DFT results

crystal; space group; system; theory; remark; result
ZrSn2S5Se; Cm; sheet, 2 layers; r2SCAN meta-GGA; -; hole mass (harmonic mean over directions) 0.300 m_e
K2MgZrS4; P2/m, No. 10; -; MVS; -; hole mass (harmonic mean over directions) 0.709 m_e
Al3GaN3P; Pm, No. 6; -; DFT (PBEsol); doubtful: the gap is so narrow that the bands may be inverted; hole mass (harmonic mean over directions) 0.392 m_e
Cs2GeBr5I; I4mm, No. 107; -; HSE06 hybrid DFT; -; hole mass (harmonic mean over directions) 1.117 m_e
Cs2RuO2Cl4; I4/mmm; -; r2SCAN+rVV10; -; hole mass (harmonic mean over directions) 3.120 m_e
ordered InSe0.75S0.25; -; two-dimensional crystal; r2SCAN meta-GGA; doubtful; hole mass (harmonic mean over directions) 3.924 m_e
Ca2MnO4; Pbam, No. 55; -; DFT (PBEsol); doubtful; hole mass (harmonic mean over directions) 2.297 m_e
Pb2CdS3; Cmcm, No. 63; -; r2SCAN+SOC; -; hole mass (harmonic mean over directions) 0.371 m_e
CsKSr2STe2; Cm, No. 8; -; r2SCAN meta-GGA; -; "hole mass (harmonic mean over directions) 0.528 m_e; shear modulus (Hill average) 6.89 GPa; Young's modulus (Hill average) 18.38 GPa; Poisson's ratio (Hill average) 0.334; longitudinal speed of sound in a polycrystal 2.726 km/s; transverse speed of sound in a polycrystal 1.362 km/s"
RbMgP; P4/nmm, No. 129; -; HSE06 hybrid DFT; -; hole mass (harmonic mean over directions) 0.710 m_e
Pb2CdO2Cl2; C2/m, No. 12; -; rev-vdW-DF2; -; hole mass (harmonic mean over directions) 1.330 m_e
ZnCdHg2Te4; P-42m, No. 111; -; r2SCAN meta-GGA; -; "hole mass (harmonic mean over directions) 0.087 m_e; energy of mixing from ZnHg3Te4 and ZnCd3Te4 in the P-43m structure 1.602 meV/atom"
SrCaMg4As2P2; Cmmm, No. 65; -; TPSS; doubtful; hole mass (harmonic mean over directions) 0.458 m_e
Cd2Zn3S3Se2; Imm2; -; WC; -; hole mass (harmonic mean over directions) 0.304 m_e
LiN3; C2/m, No. 12; -; r2SCAN+D3(BJ); -; hole mass (harmonic mean over directions) 1.871 m_e
In2Al2PAs3; Cmm2, No. 35; -; HSE12; -; hole mass (harmonic mean over directions) 0.221 m_e